First-principles data

Q: What does PBEsol give for a neutral As vacancy (site 5 of 8) in InGa5Al2As8 in R3m (48-atom cell) (remark: doubtful: the moment doesn't fit the electron count, so bands are partly filled on this k-mesh)?
A: The total magnetic moment per cell is 0.630 Bohr magnetons and the max. atomic spin moment ms is 0.064 Bohr magnetons.

Q: What does HSEsol give for the neutral V_S defect (next to 2 Ti and 1 W) in Ti2WMoS8 in #25 (calculated in a cell of 24 atoms)?
A: The electronic density of states near the Fermi level (within about 0.4 eV) is 0.263 states/eV per atom.

Task: estimate the HSE06 result for the (110) facet of MoCu5 in #123 (5.4 Å thick film).
Answer: work function 4.34 eV

Q: What does r2SCAN give for the (110) surface of WSnS3Se in Imm2 (10.2 Å film)?
A: The work function is 5.57 eV.

Task: estimate the r2SCAN+rVV10+SOC result for the (010) facet of ZrTa2C3 in #15 (14.3 Å thick film).
Answer: electronic density of states near the Fermi level (within about 0.2 eV) 0.296 states/eV per atom

Q: What does r2SCAN+rVV10 give for Ba substituting for La in La2Rh4AgSb3 in P-4m2 (1 in 8)?
A: The electronic density of states near the Fermi level (within about 0.4 eV) is 0.584 states/eV per atom.

Task: estimate the rMS-RPBEl result for S substituting for F (site 4 of 5) in NaZr2VF11 in C2/m (1 in 22).
Answer: total magnetic moment per cell 5 Bohr magnetons and max. atomic spin moment ms 2.319 Bohr magnetons

Q: What does r2SCAN+rVV10 give for the As_Ni defect (site 2 of 3) in Ba6Ni5O15 in #155 (1 out of 5) (remark: doubtful: it includes the strain energy of another functional's geometry)?
A: The energy of substitution is -1.78 eV.